Simulation summary

When the Al6Mg4O12Te (110) surface (space group I-43m) is calculated with DFT-r2SCAN, the surface formation energy is 1.52 J/m².
We ran DFT-r2SCAN on the wolframite-type MoNiO4 (010) surface and found that its surface formation energy is 0.73 J/m².
We ran r2SCAN+U on the Ca4MnO5 (101) surface (space group C2/m) and found that its surface formation energy is 0.77 J/m².
We ran DFT-r2SCAN on the CdO5Zn4 (118) surface (space group I-4m2) and found that its surface formation energy is 1.20 J/m².
When the FeGa8Zr2 (001) surface (space group P4/mmm) is calculated with DFT-r2SCAN, the surface formation energy is 1.23 J/m².
When the C16RuSi15 (001) surface (space group Cm) is calculated with DFT-r2SCAN, the surface formation energy is 2.41 J/m².
When the AlBO4Pb (111) surface (space group Pnma) is calculated with DFT-r2SCAN (remark: perhaps lowered by a distortion), the surface formation energy is 1.02 J/m².
When the (130) surface of Nb3Be3Ga2 (space group Cmcm) is calculated with DFT-r2SCAN, the surface formation energy is 2.56 J/m².
We ran DFT-r2SCAN on the CGe5O24Zn12 (10-2) surface (space group P1) and found that its surface formation energy is 0.99 J/m².
When the AlBiO3 (100) surface (space group Pcca) is calculated with r2SCAN+rVV10, the surface formation energy is 0.82 J/m².
We ran r2SCAN+rVV10 on the (001) surface of Y4SbS2 (space group Cmcm) and found that its surface formation energy is 1.18 J/m².
When the Co6Ge2Si (010) surface (space group Amm2) is calculated with DFT-r2SCAN, the surface formation energy is 1.60 J/m².
We ran DFT-r2SCAN on the (111) surface of Ta3Ge2 (space group P4/mbm) and found that its surface formation energy is 1.76 J/m².
When the Cr2Rh3 (001) surface (space group I4/mmm) is calculated with DFT-r2SCAN, the surface formation energy is 2.04 J/m².
We ran DFT-r2SCAN on the (111) surface of Ge3Si13 (space group P1) (remark: may be polar) and found that its surface formation energy is 1.51 J/m².
When the CuGa2Ta (101) surface (space group P4/mmm) is calculated with DFT-r2SCAN, the surface formation energy is 1.79 J/m².